* wurtzite CoO(0001) with 5.7 bridging OH per nm² (a model of cobalt's native oxide) versus amorphous SiO2 with 4.1 OH per nm², initial uptake of tricarbonyl(trimethylenemethane)ruthenium after the inhibitor acetylacetone (enol) (100 Pa; a layer with a one-molecule gap in each cell wherever it stays), precursor at 10 Pa: transition-state theory on rev-vdW-DF2//r2SCAN+rVV10 (no better than guessing on published processes) (remark: this method missed its lab check on sticking probabilities; first steps on ideal surfaces, not a film's selectivity; one patch of a glass that a learned potential made; the limits are for a further step that takes 1 s or no time; the reference surface relaxed to a lower form; the slab has a lower form; this approach missed its lab check on selectivity; this method nearly closes the oxide's gap; uptake on oxidised Co may be too high) lower bound on log10 of the oxidized Co:SiO₂ uptake-rate ratio at 250 °C -0.2, upper limit of log10 of the uptake rate on oxidised Co over that on SiO₂ at 250 °C 2.2